Calculated properties

Within MACE-MPA-0 (machine-learned potential), tetragonal AuCuAg2 in P4/mmm (remark: doubtful: the cell and its end members may not have kept one structure) is found to have an excess enthalpy over a mechanical mixture of Pm-3m AuCu3 and Pm-3m AuAg3 of 56.03 meV per atom.